First-principles data

interstitial O near the interface of SiO2 on Si3N4, 3.2 Å into the amorphous Si3N4 from interface 1, bonded to 2 Si at charge 0, bonded to 2 Si at charge -2 by r2SCAN meta-GGA (remark: one site in one model; shallow levels aren't counted; probably a metastable form) -> q(E<sub>F</sub> = E<sub>CBM</sub>), a-Si<sub>3</sub>N<sub>4</sub> -2 e